Compound & Case & Theory & Remark & Nuclear quadrupole coupling constant C_Q of ⁷¹Ga [MHz] \\
\hline
amorphous InGaZnO4 of low density (5.53 g/cm³) & Ga atom (bonded to 4 O at 1.84 to 1.90 Å), defect-free, quenched sample 3 & LAK on r²SCAN geometries & such values missed their lab check; a learned potential made the glass & -15.9 \\